{"compound": "GeSeS", "space_group": "Cc", "method": "GGA-PBEsol", "remark": "doubtful: it includes the strain energy of another functional's geometry", "energy of mixing from GeSe2 and GeS2 in the Fdd2 structure [meV/atom]": 0.147}
{"compound": "TaHfSSe3", "space_group": "Cm", "system": "sheet, 1-layer", "method": "r²SCAN+D3(BJ)", "remark": "doubtful", "work function [eV]": 5.01}
{"compound": "Re3S4Cl", "space_group": "P-1", "method": "PET-MAD-S 1.6+D3(BJ) (machine-learned potential)", "volume [Å³ per atom]": 20.3}
{"compound": "ZrTaC2", "space_group": "R-3m", "system": "W substituting for Ta, 6.25% W", "method": "GGA-PBE", "remark": "doubtful", "density of states within about 0.4 eV of the Fermi level [states/eV per atom]": 0.299}